DFT results

| compound | symmetry | functional | V/N [A^3/atom] |
|---|---|---|---|
| rhombohedral Cu3 Pd3 Sn2 | R3m | PET-OMat-S (machine-learned potential) | 16 |